Calculations on SiH3 adsorbed on Mo(110) with an Cl precoverage of 8.9 nm⁻² (1.12 nm² cell) with optB88-vdW//rev-vdW-DF2 (remark: the same calculation in rev-vdW-DF2 missed its lab check on clean surfaces; the layer rearranges into a higher form than its reference, and a lower one may exist) yield a formation energy (reference species: SiH4(g), H2(g)) of 0.33 eV and a ΔΔE_ads vs. clean surface (positive = weaker binding) of 2.29 eV. With hybrid DFT (HSE06), we obtain for the N_O defect in amorphous InGaZnO4 (at an O site originally bonded to Ga at 1.85 Å, Zn at 2.05 Å, In at 2.16 Å, In at 2.55 Å, Fermi level at the conduction band minimum, against ½N2 and ½O2) (remark: a learned potential made the glass; not checked against measurements, and a related check on crystals missed; a single hole may be bound too weakly; one site in one model) an E^f (q = 0) of 4.64 eV. With rev-vdW-DF2, we obtain for CH3CHCH on Ru(0001) (remark: this method missed its lab check) a formation energy (reference species: CH4(g), H2(g)) of 1.63 eV. With optB88-vdW//rev-vdW-DF2, we obtain for the Ir(CF3C(O)CC(CF3)O) moiety bound to the (111) face of elemental iridium (remark: the same calculation in rev-vdW-DF2 missed its lab check) an E_form (ref. Ir(s), H2O(g), CH4(g), HF(g), H2(g)) of 10.10 eV. Calculations on SiHCl2 on Rh(211) with rev-vdW-DF2 (remark: this method missed its lab check; some starts fell apart, so it may be short-lived) yield a ΔE_form with HCl, SiH4 and H2 gases as the energy reference of -3.66 eV.